compound  space group  case  theory  remark  E_f [eV]
RhZrAs  F-43m  neutral Zr-on-Rh antisite, 24-site supercell, all Δμ = 0 relative to the elemental phases  r2SCAN  doubtful: it includes the strain energy of another functional's geometry  6.11
Ga3In4As6Sb  R3m  neutral Ga monovacancy (next to 3 As and 1 Sb), 42-site supercell, all Δμ = 0 relative to the elemental phases  r2SCAN  -  3.31
CuNi4Co3  P2/m  neutral Ni-on-Co antisite (site 1 of 2), 32-site supercell, all Δμ = 0 relative to the elemental phases  r2SCAN  -  -0.07
AlCuNb  I4mm  neutral Cu-on-Nb antisite, 27-site supercell, all Δμ = 0 relative to the elemental phases  r2SCAN  -  1.28
Zn2MgS3  P63mc  neutral Zn monovacancy (site 2 of 2), 36-site supercell, all Δμ = 0 relative to the elemental phases  r2SCAN  -  4.83
TaNbO4  I41  neutral O vacancy (site 2 of 4), 24-atom cell, from the pure elements  HSE06  -  5.79
Ni3Pd3Ge2Si  P31m  neutral interstitial N, 27-site supercell, all Δμ = 0 relative to the elemental phases  PBEsol  -  3.23
Ti2Sr2O5  P4/mmm  neutral Sr monovacancy (8-fold site), 36-site supercell, all Δμ = 0 relative to the elemental phases  PET-MAD-S 1.6 (machine-learned potential)  -  3.28
Pd5Au2Sb  C2/m  neutral O interstitial, 32-atom cell, from the pure elements  HSE06  doubtful: it includes the strain energy of another functional's geometry  1.26
WHfSi  Pnma  neutral W monovacancy, 24-site supercell, all Δμ = 0 relative to the elemental phases  PBEsol  -  2.32
HfSnK2Se4  P2/m  neutral K monovacancy (site 2 of 2), 32-site supercell, all Δμ = 0 relative to the elemental phases  r2SCAN  doubtful  1.81
Co3Te4  R-3m  neutral Co vacancy (next to 6 Te), 28-atom cell, Co-rich  r2SCAN+rVV10  doubtful  1.49
SnHgRbCs  Amm2  neutral Hg monovacancy, 32-site supercell, all Δμ = 0 relative to the elemental phases  MACE-MPA-0 (machine-learned potential)  -  0.84
Ir2Nb3Ti3  Pmm2  neutral Ir monovacancy (site 1 of 2), 32-site supercell, all Δμ = 0 relative to the elemental phases  PBEsol  -  5.23
ZnCaSi  P63/mmc  neutral Si monovacancy, 54-site supercell, all Δμ = 0 relative to the elemental phases  r2SCAN+D3(BJ)  -  2.60
CoSc4Sb  C2/c  neutral Sc monovacancy (12-fold site), 24-site supercell, all Δμ = 0 relative to the elemental phases  PBEsol  -  1.97
AgPdPt2Mg4  R-3m  neutral Pd-on-Mg antisite (14-fold site), 32-site supercell, all Δμ = 0 relative to the elemental phases  PBEsol  -  0.97
Ge5Si2  Cm  neutral Ge monovacancy (site 7 of 10), Ge-rich limit, 42-atom supercell  N12  doubtful: it includes the strain energy of another functional's geometry  2.75
magnesium telluride (MgTe)  P42/mnm  neutral Te monovacancy, Mg-rich limit, 32-atom supercell  r2SCAN+SOC  doubtful: it includes the strain energy of another functional's geometry  1.97
In2Al  Fddd  neutral Al interstitial, 36-atom cell, In-rich  r2SCAN+D3(BJ)-ATM+SOC  doubtful: it includes the strain energy of another functional's geometry  -0.03
Ga2AgAu7Sb2  I4/mmm  neutral interstitial C, 24-site supercell, all Δμ = 0 relative to the elemental phases  TM  doubtful: it includes the strain energy of another functional's geometry  2.83
Sc3O  P63/mcm  neutral Sc monovacancy, Sc-rich limit, 24-atom supercell  AM05  doubtful: it includes the strain energy of another functional's geometry  2.34
zinc-blende tin carbide  F-43m  neutral Sn monovacancy, C-rich limit, 32-atom supercell  r2SCAN  -  7.22
SnMo3S5Se3  P3m1  neutral Se-on-Mo antisite (next to 6 S), 36-site supercell, all Δμ = 0 relative to the elemental phases  rVV10  -  4.46